(0001) Hf2Al3C4 surface (space group No. 194) / the study of adsorption in HSE06+D4 (starting from r2SCAN's structures) / HSE06+D4 adsorption energy of chlorine: -2.79 eV / ΔE_ads(NH3) at the HSE06-D4 level: -1.62 eV / chlorine adsorption energy minus NH3 adsorption energy from HSE06 with the D4 dispersion correction: -1.17 eV